O vacancy near the interface of amorphous Al2O3 on cubic bixbyite In2O3(001), 1.1 Å into the amorphous Al2O3 from interface 2, total charge +1, reaction: H in the O vacancy → the vacancy + H on a nearby anion
functional: HISS + transition-state theory with a kT/h prefactor
remark: one path at one site in one model; an end point may not be fully relaxed; more than one step, with one saddle converged; the path dips below its start; not checked against measurements
log10 of the zero-point-corrected forward rate per second (at 125 °C): -13.2
log10 of the zero-point-corrected forward rate per second (at 400 °C): -2.3

amorphous In-Ga-Zn-O (In:Ga:Zn = 2:2:1), O atom (bonded to 1 In and 2 Ga at 1.92 to 2.14 Å), no defects, quench #6
functional: r²SCAN
remark: such values missed their lab check; a learned potential made the glass
quadrupole coupling C_Q of ¹⁷O: 5.68 MHz
field-gradient asymmetry η: 0.47

3C-SiC (F-43m), interstitial Zn, charge +2, no free-carrier scattering, 1e20 defects/cm³
functional: PBEsol (partly with r2SCAN force constants) + T-matrix and Boltzmann transport
remark: the same calculation in r2SCAN missed its lab check on dopants that give free carriers; the defect's scattering is probably a little low
mean phonon-defect scattering rate (2 THz): 0.68 ns⁻¹
mean phonon-defect scattering rate (3 THz): 5.6 ns⁻¹
mean phonon-defect scattering rate (4 THz): 47 ns⁻¹
mean phonon-defect scattering rate (6 THz): 190 ns⁻¹
mean phonon-defect scattering rate (8 THz): 110 ns⁻¹
mean phonon-defect scattering rate (12 THz): 120 ns⁻¹

(O2)_S defect in isolated 1L 1T-HfS2
functional: r2SCAN+rVV10
remark: the carrier is lower when delocalised; the same atoms are lower as another defect; one charge is never the lowest in HSE06 (negative U); such values missed their lab check
transition level above valence band (+2/+1): -0.21 eV
transition level below conduction band (+2/+1): 1.83 eV
transition level relative to the vacuum level (+2/+1): -6.92 eV
transition level above valence band (+1/0): -0.52 eV
transition level below conduction band (+1/0): 2.14 eV
transition level relative to the vacuum level (+1/0): -7.23 eV

amorphous TiO2 with 4.1 OH per 100 Å² of surface, reaction O-H* + MoO2Cl2 → O-MoO2Cl* + HCl at a full inhibitor layer of 3-hexyne (bound by hexyne + H* → C6H11*; 2.7 per nm²), less one molecule per cell,, supercell area 1.46 nm², p_gas = 10 Pa
functional: transition-state theory on r2SCAN+rVV10
remark: not checked against measurements; one patch of a glass that a learned potential made; the separated products may be too high; with estimated vibrations
Arrhenius activation energy of desorption of the gaseous product (400 °C): 0.40 eV
log10 of the prefactor of desorption of the gaseous product in s⁻¹ (400 °C): 15.0
log10 of the rate constant of desorption of the gaseous product in s⁻¹ (400 °C): 12.0

TiH(N(CH3)2)2Cl adsorbed on Al-terminated Al3Ti(110)
functional: rev-vdW-DF2
shortest bond from adsorbate Ti to surface Ti: 2.75 Å
shortest bond from adsorbate Ti to surface Al: 2.85 Å
shortest bond from adsorbate N to surface Al: 2.00 Å
shortest bond from adsorbate Cl to surface Al: 2.44 Å
shortest bond from adsorbate H to surface Al: 1.74 Å
longest Ti-N bond length within the adsorbate: 2.19 Å

clean Mo(110), tricarbonyl(cycloheptatriene)molybdenum adsorbed on a full inhibitor layer of 3-hexyne (bound by hexyne → C6H9* + ½ H2; 3.3 per nm²), less one molecule per cell,, simulation cell cross-section 1.54 nm²
functional: r2SCAN+rVV10
shortest distance from the molecule's O to the surface's Mo: 2.28 Å
height of the precursor's Mo above the undisturbed layer's top heavy atom: 1.7 Å
net Bader charge of the adsorbed molecule: -0.18 e

180° ferroelectric domain wall lying in the (31-40) plane of wurtzite ZnS, IDB* domain wall, kink-to-kink distance 3½ cells, elementary step carried by the kinks already present
functional: GGA-PBEsol
remark: not checked against measurements
wall energy: 174.1 mJ/m²
barrier for the whole wall to move one step: 66.7 mJ/m²
change in polarization across the wall: 129.0 μC/cm²